the gas-phase reaction Mo(CH2CHCH2)4 → Mo(CH2CHCH2)3 + CH2CHCH2 / optB88-vdW//PBE0-D3(BJ) (remark: not checked against measurements) / ΔHr(T = 298 K): 202.6 kJ/mol